Computed values

PET-OMat-S+D3(BJ) (machine-learned potential) gives the (001) surface of TaIrO4 [C2/m] (12.7 Å film) an E_surf of 1.41 J m⁻².